[HSE06+D3] monoclinic AgNCO [P21/m, no. 11], at 3 GPa (remark: doubtful): direction-averaged hole mass mh (harmonic mean) = 1.424 mₑ
[DFT (PBEsol)] tetragonal Cs2ZrClBr5 [I4mm, no. 107] (remark: doubtful): direction-averaged hole mass mh (harmonic mean) = 1.193 mₑ
[DFT (PBEsol)] titanite-type CaGe2O5 [C2/c], -1.2% biaxial strain in the (100) plane: direction-averaged hole mass mh (harmonic mean) = 2.517 mₑ, strain energy = 3.625 meV/atom, mean in-plane normal stress in the tension-positive convention = -3.963 GPa
[DFT (r2SCAN)] rhombohedral In2Ga2Al3As7 [R3m, no. 160]: direction-averaged hole mass mh (harmonic mean) = 0.193 mₑ